DFT results

| crystal | symmetry | case | method | remark | computed band gap [eV] | experiment |
|---|---|---|---|---|---|---|
| Ca2RhNiGe2 | P-4m2, #115 | - | HISS | - | 0.00 | - |
| Mg5Se2Te3 | I-4m2, #119 | -0.8% uniaxial deformation along [001] | HSE | - | 3.07 | - |
| antiperovskite La3InN | - | - | HISS | - | 0.00 | - |
| MoRuAu | Fmm2 | - | HSE | - | 0.00 | - |
| Mg2PbSiSb4 | I-4, #82 | (001) biaxial strain, ε = +1.6% | HSE | - | 0.63 | - |
| RuMoCN | Amm2 | - | HSE | - | 0.00 | - |
| monoclinic InSe | C2/m | - | rev-vdW-DF2 | doubtful: two programs disagree under rev-vdW-DF2 | 0.68 | InSe (layered): band gap = 1.29 eV (indirect) |
| Si-III | - | pressure: 4.5 GPa | HSE | - | 0.00 | Si (BC8, Ia-3) at ambient pressure: band gap = 0.03 eV (direct) |
| Nb5Si | Cmmm | - | BEEF-vdW | - | 0.00 | - |
| LiMgLaPd2 | I-4m2, #119 | under uniaxial strain of +1.6% in the [100] direction, other dimensions fixed | r2SCAN+SOC | - | 0.00 | - |
| Fr2Cs2CuBr3 | Cmmm | - | r²SCAN | - | 2.45 | - |
| InNbO4 | Pnc2, #30 | (001) biaxial strain, ε = -1.2% | DD-r2SCANH | - | 5.69 | - |